Computed values

With r2SCAN + one-dimensional multiphonon theory with HSE06 coupling, we obtain for Cu replacing Al (Cu$_{Al}$) in rhombohedral AlLaO$_3$ (R$\bar{3}$c) (total magnetic moment 2 μB for q = 0 and 1 μB for q = -1) (remark: from an extrapolated curve; other routes probably dominate; such values missed their lab check badly, and real capture can be far faster) a direct MPE electron capture cross section at 300 K (initial charge 0) of 1.5e-24 cm².
Calculations on Li at an interstitial site (Li$_{i}$) in Aurivillius-phase Ta$_2$Bi$_2$SrO$_9$ (Cmc2$_1$) with r2SCAN meta-GGA yield a Bader charge of the Li atom in charge state +1 of 0.88 e.
Calculations on an In atom (bonded to 5 O and 1 H; to 6 O without the defect; 2.37 Å from the defect) at an O vacancy with one H 2.8 Å away (charge -1; as H on metal; the missing O was bonded to 3 In and 1 Ga; the metals nearest to the vacant site are Ga at 1.4 Å, In at 2.0 Å, In at 2.5 Å, In at 3.6 Å and Ga at 3.9 Å) in amorphous oxide with a metal composition of In:Ga:Zn = 3:1:1 with r2SCAN meta-GGA (remark: such values missed their lab check, which had only other elements; a learned potential made the glass; metals trap two of the electrons, and in HSE06 such forms are almost never as stable as charge +1) yield a C_Q(¹¹⁵In) of -227 MHz and an asymmetry η$_Q$ of the quadrupole coupling tensor of 0.64.
With r2SCAN+rVV10, we obtain for a free-standing (101) film of 6 cation layers cut from tetragonal (P42/nmc) Hf0.5Zr0.5O2 (indexed on a 3.6 × 3.6 × 5.2 Å cell, Hf and Zr in alternate planes, with 2 H2O taken up on each face, doped with 1 Sr for Hf and 1 O vacancy per 45 Å² cell, dopants in the second cation layer at the face with the higher vacuum level before doping) (remark: not checked against measurements; includes a lasting rearrangement of the host) an average effective coordination number of Sr of 7.0, an average bond length d$_{avg}$ at the Sr site of 2.478 Å, a mean Sr Bader charge of 1.60 e, a shortest Sr–V_O distance of 3.76 Å and an avg. bond-vector change (far from dopants) of 0.05 Å.
Calculations on an O atom (bonded to 3 In and 1 Zn; 3.70 Å from the defect) at an O vacancy holding two H (charge 0; as two H on metals; the missing O was bonded to 1 In and 2 Zn; nearest metals Zn at 1.9 Å, In at 2.1 Å, Zn at 2.1 Å, Zn at 2.8 Å and Zn at 3.0 Å) in amorphous oxide with a metal composition of In:Ga:Zn = 5:1:6 with r2SCAN meta-GGA (remark: such values missed their lab check; a learned potential made the glass; includes a lasting rearrangement of the glass) yield a ¹⁷O quadrupole coupling constant (C_Q) of 2.83 MHz and an asymmetry η$_Q$ of the quadrupole coupling tensor of 0.28.
With r2SCAN+rVV10, we obtain for a gain peak (mostly the symmetric C-H stretch of CH3 bonded to Al) in the infrared difference spectrum (after less before, reacting groups only, field normal to the surface, 20 cm-1 line width) of the step AlMe2(OiPr) → AlMe(OiPr)* + Me* on bare (0001)-oriented Ru (1.0 nm² surface cell) (remark: not checked against measurements; the product may have lower forms) an infrared intensity per cell of a single line as high as the gain peak of 5.7 km/mol.
With r2SCAN+rVV10, we obtain for MoO$_2$Cl$_2$ adsorbed on GaN(10$\bar{1}$0) whose surface Ga and N atoms each bind a single F and a single H, respectively (adsorbed without dissociation, 1.01/nm²) (remark: not checked against measurements; at best metastable, as a reacted form is lower in r2SCAN+rVV10) an E$_{slab}$+ads − E$_{slab}$ − E$_{ads}$,free of -1.10 eV.
With r2SCAN on r2SCAN+rVV10 geometries, we obtain for an O atom (bonded to C and Si, and to Ti of the surface) of intact adsorbed SiMe3(OMe) on clean C54-TiSi$_2$(001) slab (adsorbate coverage of 0.64 per nm²) (remark: the thin slab distorts; the surface is metastable, as it has a lower form; at best metastable, as a reacted form is lower; a bond of the surface opens) an initial-state Bader charge of O (no core hole) of -1.38 e, a final-state Bader charge of O, including the core-hole charge of -0.83 e and a ΔN$_{Bader}$ of the adsorbate (core-hole state minus ground state, overestimates charge transfer) of 0.31.
With HSE06 on r2SCAN geometries, we obtain for an O atom (neighbours Ga at 1.90 Å (which has 4 O), Ga at 1.93 Å (4 O), Ga at 1.98 Å (5 O); 2.38 Å from the defect) at an O vacancy (charge 0; the missing O was bonded to 3 Ga; nearest metals Ga at 1.5 Å, Ga at 1.6 Å, Ga at 2.4 Å, In at 3.4 Å and Ga at 3.4 Å) in amorphous InGaO_x (In/Ga = 1/1) (remark: such values missed their lab check; a learned potential made the glass) a ¹⁷O quadrupole coupling constant (C_Q) of 4.95 MHz and an asymmetry η$_Q$ of the quadrupole coupling tensor of 0.44.
With ωB97M-V/SMD//B3LYP-D4 with 12 explicit outer waters, we obtain for [SiO(C$_6$H$_5$O)(OH)$_2$]⁻ in aqueous solution (tetrahedral, singlet, ligand bound by 1 phenolic O; ligand, in any protonation state: phenolate) a net IAO charge on the outer-sphere waters of -0.23 e.
With DD-RSH-CAM, we obtain for Ba replacing Si (Ba$_{Si}$) in HfSiO$_4$ (I4$_1$/amd) an ε(3+/+) − E$_v$ of 2.13 eV, an E$_c$ − ε(3+/+) of 6.77 eV, an ε(+/0) − E$_v$ of 2.80 eV, an E$_c$ − ε(+/0) of 6.10 eV, an ε(0/2-) − E$_v$ of 4.19 eV and an E$_c$ − ε(0/2-) of 4.70 eV.
With DFT (PBEsol), we obtain for the band of the C-C stretch of CH3 bonded to C (mixed with the skeletal bend at SiH2 bonded to N and O; bend of OH bonded to Ga and In; the 3rd highest in wavenumber of 3 such; one mode per cell) at the reacting site before the step O-H* + O-SiH2(NHtBu)* → (O)2SiH2* + tBuNH2 (earlier: SiH2(NHtBu)2 binds at O-H and loses NHtBu as tBuNH2) on a-InGaZnO$_4$ surface at a coverage of 6.9 OH/nm² (1.2 nm² surface cell) (remark: not checked against measurements; one small patch, and a learned potential made the glass) an integrated IR absorption intensity per cell, polarised along the surface normal of 0.3 km/mol.
With HSE06 hybrid DFT, we obtain for a Si vacancy near the Si$_2$N$_2$O/Si(001) interface (7.8 Å deep on the Si side of interface 1, 4 Si bonds at the site) (remark: one site in one model; shallow levels aren't counted; a nearby site is lower; a lower state of another sort isn't counted) a stable charge state at the Si VBM of 1 e and a stable charge q with the Fermi energy at the bottom of the Si conduction band of -2 e.
Calculations on the reaction Al-N + H2 → Al-H + H-N of one molecule with one Al-N bond in Al$_3$O$_3$N in non-crystalline form (at a representative 1.97 Å Al–N bond, with the attacked Al coordinated by 3 O and 2 N, and the leaving N by 4 Al at 88°, 98° and 124° to that bond) with PBE0-D3(BJ) on r2SCAN+rVV10 geometries (remark: not checked against measurements; a learned potential made the glass; other bonds change too; the search is unsure in glasses with a metal) yield a pre-reactive complex energy relative to the separated reactants (free molecule and empty glass) of 0.84 eV.
Calculations on a C–Mg defect pair (C$_{Si}$–Mg$_{Si}$) in 4H-SiC (P6$_3$mc) (Si_h–Si_k site pair, M(q = +1) = 3 μ_B, M(q = 0) = 2 μ_B) with r2SCAN meta-GGA (remark: the spin is unsure) yield a total mass-weighted distortion ΔQ (+1/0) of 0.64 amu^½ Å and a largest shift in atomic position between the relaxed +1 and 0 charge states of 0.07 Å.
Calculations on a Sr–Ta defect pair (Sr$_{Zr}$–Ta$_{Zr}$) in monoclinic ZrO$_2$ (P2$_1$/c) (charge 0, spin 1/2, about C1 symmetry, nucleus: Zr with 7 O at 2.04 to 2.31 Å, 3.91 Å from the atom with the most spin) with r2SCAN on HSE06 geometries (remark: this charge is never the stable one) yield a N↑ − N↓ in the atom's Voronoi cell of 0.006 electrons.
With rev-vdW-DF2, we obtain for the reaction Rh(CH3C(O)CHC(CH2)O)(acac)2* → Rh(acac)2* + CH3C(O)CHC(CH2)O* on Rh(111) precovered with 23.5 B per nm² (1.57 nm² cell, acac: acetylacetonate) (remark: this method missed its lab check on clean surfaces' barriers; the layer has a lower arrangement that the search missed; the surface itself rearranges; counts from the reactant's rearranged layer; the search may have missed a lower arrangement of the layer; it binds differently on the clean surface; the clean surface's cell may differ in width) a transition-state energy relative to that on the clean surface, both referenced to the gas phase of -1.41 eV.
With binary-encounter-Bethe (BEB) theory on G0W0 levels//ωB97X-D3(BJ), we obtain for gaseous TaO(OH)3 (name: trihydroxooxotantalum) (remark: not checked against measurements) a total electron-impact ionization cross section Q$_{ion}$(100 eV) of 12.0 Å², a total electron-impact ionization cross section Q$_{ion}$(200 eV) of 10.2 Å², a total electron-impact ionization cross section Q$_{ion}$(500 eV) of 6.37 Å² and a total electron-impact ionization cross section Q$_{ion}$(1000 eV) of 3.95 Å².
Calculations on gaseous PtCl3 (name: platinum trichloride) with G0W0@ωB97X-D3(BJ)//ωB97X-D3(BJ) (remark: not checked against measurements) yield an ionisation energy of occupied level 13, counted from the highest, degenerate levels grouped of 13.5 eV, an ionisation energy of occupied level 14, counted from the highest, degenerate levels grouped of 14.6 eV, an ionisation energy of occupied level 15, counted from the highest, degenerate levels grouped of 14.6 eV, an ionisation energy of occupied level 16, counted from the highest, degenerate levels grouped of 15.0 eV, an ionisation energy of occupied level 17, counted from the highest, degenerate levels grouped of 15.8 eV and an ionisation energy of occupied level 18, counted from the highest, degenerate levels grouped of 25.2 eV.
Calculations on a single Ti adatom on bare monoclinic HfO2(-111) (unreacted with the surface) with r2SCAN+rVV10 (remark: this method missed its lab check; rests on an intact structure that is metastable against reacting with the surface) yield a binding energy relative to the free atom (positive = bound) of 2.79 eV.
With r2SCAN on r2SCAN+rVV10 geometries, we obtain for the reaction In-O + H2 → In-H + H-O of one molecule with one In-O bond in In$_2$O$_3$ in non-crystalline form (at one representative 2.11 Å In–O bond, attacked In coordinated by 5 O, leaving O by 4 In at 99°, 117° and 126° to that bond) (remark: not checked against measurements; a learned potential made the glass; other bonds change too; the search is unsure in glasses with a metal) a pre-reactive complex energy relative to the separated reactants (free molecule and empty glass) of 1.49 eV.
With DFT (PBEsol), we obtain for fcc Al Σ11 (113)[1$\bar{1}$0] symmetric tilt grain boundary containing Zn solute (area per solute atom of 0.93 nm²) (remark: only its sign in r2SCAN was checked against measurements) a Rice-Wang change in work of separation per solute atom, solute at its most stable site on either fracture surface (negative if embrittling) of -0.09 eV.
Calculations on an O atom (bonded to 4 Zn; 2.96 Å from the defect) at interstitial H (charge +1; as a hydroxyl; nearest metals Zn at 2.3 Å, Zn at 2.5 Å, In at 2.8 Å, In at 2.8 Å and In at 3.0 Å) in amorphous InZnO_x (In/Zn = 1/3) with HSE06 on r2SCAN geometries (remark: such values missed their lab check; a learned potential made the glass; includes a lasting rearrangement of the glass) yield a ¹⁷O quadrupole coupling constant (C_Q) of -2.76 MHz.
With HSE06 on r2SCAN+rVV10 geometries, we obtain for the 8-formula-unit BaTiO$_3$ perovskite supercell with 4 Na substituted for Ba and 4 Nb for Ti (single special quasi-random cell, stress-free bulk, Cc) (remark: not checked against measurements) a computed bandgap of 3.18 eV.
With RPBE on r2SCAN geometries, we obtain for dissolved Ni in HfB2 (P6/mmm) (rich limits set by the pure elements or spontaneous vacancies, ignoring other compounds) (remark: the same calculation in r2SCAN missed its lab check; may not be converged with the cell's size; this route is in doubt) an activation energy for Hf-vacancy-mediated diffusion at equilibrium under Hf-rich conditions, referenced to the most stable site of 12.41 eV and an equilibrium E$_a$ for Hf-vacancy-assisted diffusion from the ground-state site, B-rich of 5.78 eV.
Calculations on the gas-phase dissociative ionization e⁻ + W(CO)4(PMe3) → W(CO)4 + PMe3⁺ + 2 e⁻ with PBE0-D3(BJ)//ωB97X-D3(BJ) (remark: not checked against measurements) yield a 0 K thermochemical limit for the reaction of 9.87 eV.
Calculations on adsorbed N$_2$H$_4$ on Mo(321) with preadsorbed Br at 6.3 atoms/nm² (supercell area of 1.11 nm²) with r2SCAN+rVV10//rev-vdW-DF2 (remark: the same calculation in rev-vdW-DF2 missed its lab check on clean surfaces) yield a chemisorption or physisorption energy (negative if bound) of -1.69 eV and a change in E$_{ads}$ with respect to the pristine surface (positive = less strongly bound) of 0.36 eV.
With HISS, we obtain for an N-decorated O vacancy near the Al$_2$O$_3$ interface on the As-terminated GaAs(001) surface (1.8 Å into amorphous Al$_2$O$_3$ from interface 1, the upper As-terminated GaAs(001) face against Al$_2$O$_3$) (remark: one site in one model; not checked against measurements) a binding energy of N relative to a free N atom (positive if bound), charge state -1 before and after binding of 9.58 eV, a binding energy (BE) relative to gas-phase atomic N (E$_F$ − E$_{VBM}$ = 0 in GaAs, positive means bound) of 7.90 eV, an E$_b$ vs. free N atom (E$_F$ = E$_v$ + E$_g$/2 in GaAs, > 0 if bound) of 8.71 eV and an energy released on binding a free N atom with the Fermi level at the bottom of the GaAs conduction band of 9.52 eV.
Calculations on polar orthorhombic (Pca21) HfO2 with Sr on 6.25% of the cation sites and compensating vacancies on 3.12% of the O sites (clamped to the polar phase's (111) plane at -2% biaxial strain, in its own lowest orientation, one quasi-random Hf30Sr2O62 cell) with DFT (PBEsol) (remark: not checked against measurements) yield a smallest pseudocubic lattice constant of 4.997 Å, a b$_{pc}$ (a$_{pc}$ ≤ b$_{pc}$ ≤ c$_{pc}$) of 5.073 Å and a length of the longest pseudocubic cell edge of 5.216 Å.
With HSE06 on r2SCAN+rVV10 geometries, we obtain for lanthanum-doped tetragonal ZrO$_2$ (space group P42/nmc) with La on 12.5% of its cation sites and compensating vacancies on 3.12% of its O sites (0% biaxial strain relative to the polar phase's (001) plane, lowest-energy orientation for this phase, one Zr$_{28}$La$_4$O$_{62}$ SQS cell) (remark: not checked against measurements; the polar phase is strongly distorted) a highest occupied level relative to that of the polar Pca2_1 film, aligned at the anions of -0.17 eV and a CBO with respect to the polar Pca21 film, aligned at the anions of 0.14 eV.
With PBE0-D3(BJ)//ωB97X-D3(BJ), we obtain for the gas-phase dissociation NbF4(NEtMe) → NbF3(NEtMe) + F (remark: not checked against measurements) a bond dissociation energy (BDE) at 0 K of 5.14 eV.
Calculations on As_Ga in free-standing monolayer GaS with HSE06 hybrid DFT (remark: not checked against measurements) yield a ΔH$_f$ for q = 0 with solid As and solid Ga as reservoirs of 2.76 eV.